B3LYP-D4/C-PCM with no outer waters predicts that [Mn(SO$_{4}$)$_{2}$(H$_{2}$O)$_{4}$]²⁻(aq) (octahedral, sextet, ligand bound by 2 sulfuryl O; ligand, in any protonation state: sulfate) has a shortest bond length from Mn to the ligand's sulfuryl O of 2.148 Å, a longest bond length from Mn to the ligand's sulfuryl O of 2.154 Å, a minimum Mn–O(H2O) bond distance of 2.242 Å and a longest Mn–water bond distance of 2.251 Å.